Computed values

At the r2SCAN meta-GGA level, Ba1 In2 Te4 (space group P4/nbm, #125) shows a volume of 38.7 Å³ per atom.

According to r2SCAN meta-GGA, Y substituting for Nb in ferroelectric LiNbO3 (space group R3c) (1 in 8) has a lattice constant a of 5.200 Å, a lattice constant c of 14.12 Å, a mean distance from the doped site to its 6 nearest neighbours of 2.228 Å and a change in volume per atom of 3.155 %.

According to HSE06 hybrid DFT, a neutral Ti-on-S antisite (4-fold site) in a sheet of TiS3 (32-atom cell) has a height between the outermost atoms of 5.659 Å, a mean outward shift of the defect site's first shell of neighbours of 0.289 Å and a largest shift of a host atom of 0.486 Å.

According to MS-B86bl, a neutral Ba vacancy in BaSrFe2O6 (space group P4/mmm) (40-atom cell) has a density of states within about 0.4 eV of the Fermi level of 0.255 states/eV per atom, a spin polarisation near the Fermi level of -18.25 % and a largest spin moment on one atom of 3.175 μB.

According to PET-OMat-S (machine-learned potential), Eu1 In1 Zn1 (space group Imm2, #44) has an energy of mixing from EuIn2 and EuZn2 in the Imma structure of -15.40 meV/atom.

According to HSEsol, the beryllium diphosphide(001) surface (space group P2$_1$/c, #14) (10.3 Å slab) has a calculated smallest direct gap of 0.904 eV.

At the DFT (PBEsol) level, Hg1 Mg1 Pb2 Se4 (space group I$\bar{4}$2m, #121) (remark: doubtful: the cell is unstable against strain in DFT) shows an elastic constant C11 of 42.58 GPa, an elastic constant C12 of 36.61 GPa, an elastic constant C13 of 38.57 GPa, an elastic constant C33 of 52.37 GPa and an elastic constant C44 of -19.93 GPa.

At the DFT (PBEsol) level, the Co2 Ni8 Pt1(100) surface (space group C2/m, #12) (6.1 Å slab) shows a mean distance to the nearest neighbour of 2.367 Å, a distance between the film's outermost nuclei of 5.258 Å and a shortest distance between two atoms of 2.318 Å.